DFT results

| Formula | Space group | Case | Method | Result |
|---|---|---|---|---|
| ordered SnSbO2I0.5Cl0.5 | Amm2 | - | DFT (r2SCAN) | calculated band gap 1.87 eV |
| Co2Ni2Si6TaV | Pm | (2+2) SL | DFT (PBEsol) | volume 13.4 Å³ per atom |
| MoRhRuW | P4/mmm | (4+4) SL | DFT (PBEsol) | ΔHf -0.07 eV per atom |
| BeCd2SSe2 | Imm2 | - | hybrid DFT (HSE06) | calculated band gap 2.05 eV |